[r2SCAN+U] CrLaO6Sb in #9: ⟨μ_spin(Cr)⟩ including induced moments = 2 μ_B
[r²SCAN] CrScW in #74: ⟨μ_spin(Cr)⟩ including induced moments = 2.22 μ_B
[r²SCAN] TbCoSi in Pnma (remark: With all its spins parallel, the crystal lies 35 meV per spin above this order in r2SCAN, which is far less than in the model. So its spins don't follow the model, and none of these values can be relied on): ⟨μ_spin(Co)⟩ including induced moments = 0.75 μ_B
[r2SCAN+U] szomolnokite (FeSO4·H2O) in C2/c: ⟨μ_spin(Fe)⟩ including induced moments = 4 μ_B
[r2SCAN+U] CuF2MoO3 in #11: ⟨μ_spin(Cu)⟩ including induced moments = 1 μ_B
[r²SCAN] Pd4Pt in R-3m: ⟨μ_spin(Pt)⟩ including induced moments = 0.37 μ_B
[r²SCAN] Ag3O4Ru in #91: ⟨μ_spin(Ru)⟩ including induced moments = 2.89 μ_B
[r²SCAN] Ca2NiO6Pt in #12: ⟨μ_spin(Ni)⟩ including induced moments = 1.22 μ_B, ⟨μ_spin(Pt)⟩ including induced moments = 1.21 μ_B
[r²SCAN] DyF7Ir in #4: ⟨μ_spin(Ir)⟩ including induced moments = 1 μ_B
[r2SCAN+U+rVV10] CsFeI3 in #15: ⟨μ_spin(Fe)⟩ including induced moments = 4 μ_B
[r²SCAN] MnOSeSr in #11: ⟨μ_spin(Mn)⟩ including induced moments = 5 μ_B
[r2SCAN+U] BaMoO8P2 in #147: ⟨μ_spin(Mo)⟩ including induced moments = 2 μ_B
[r2SCAN+U] EuSi2Zn2 in #139: ⟨μ_spin(Eu)⟩ including induced moments = 7 μ_B
[r²SCAN] Ir3O12Sr5 in #189: ⟨μ_spin(Ir)⟩ including induced moments = 1.63 μ_B
[r2SCAN+U] KNiP3O9 in R3: ⟨μ_spin(Ni)⟩ including induced moments = 2 μ_B
[r2SCAN+rVV10] Cl2Cs2F4Tc in #12: ⟨μ_spin(Tc)⟩ including induced moments = 3 μ_B
[r²SCAN] Ba2MoO4 in #71: ⟨μ_spin(Mo)⟩ including induced moments = 1.73 μ_B
[r²SCAN] Ag2NiO4Rh in #10: ⟨μ_spin(Ni)⟩ including induced moments = 1.39 μ_B, ⟨μ_spin(Rh)⟩ including induced moments = 0.40 μ_B
[r2SCAN+U] Ca2CrO6Sc in #14: ⟨μ_spin(Cr)⟩ including induced moments = 1 μ_B
[r2SCAN+U] F12Fr2LiMn3 in #148: ⟨μ_spin(Mn)⟩ including induced moments = 4 μ_B
[r²SCAN] As4VW in #8: ⟨μ_spin(V)⟩ including induced moments = 0.72 μ_B
[r2SCAN+rVV10] As2K4MnS8 in #13: ⟨μ_spin(Mn)⟩ including induced moments = 5 μ_B
[r²SCAN] FeNb2Se4 in C2/m (remark: With all its spins parallel, the crystal lies 68 meV per spin above this order in r2SCAN, which is far more than in the model. So its spins don't follow the model, and none of these values can be relied on): ⟨μ_spin(Fe)⟩ including induced moments = 3.76 μ_B
[r²SCAN] BiO6RhSr in #163: ⟨μ_spin(Rh)⟩ including induced moments = 1.98 μ_B
[r2SCAN+U] Cr2GaNa3O6 in #12: ⟨μ_spin(Cr)⟩ including induced moments = 3 μ_B
[r2SCAN+U] AlMnO5P in #14: ⟨μ_spin(Mn)⟩ including induced moments = 5 μ_B
[r2SCAN+U] CEuO3 in #62: ⟨μ_spin(Eu)⟩ including induced moments = 6.99 μ_B
[r²SCAN] CuO11V4 in #8: ⟨μ_spin(Cu)⟩ including induced moments = 1 μ_B
[r2SCAN+U] CuTa2O6 in C2/m: ⟨μ_spin(Cu)⟩ including induced moments = 1 μ_B
[r²SCAN] LiGdPdSn in F-43m: ⟨μ_spin(Gd)⟩ including induced moments = 7 μ_B
[r2SCAN+rVV10] Cs2GdNaP2 in #72: ⟨μ_spin(Gd)⟩ including induced moments = 7 μ_B
[r2SCAN+U] MnTiSnO6 in P42nm: ⟨μ_spin(Mn)⟩ including induced moments = 3 μ_B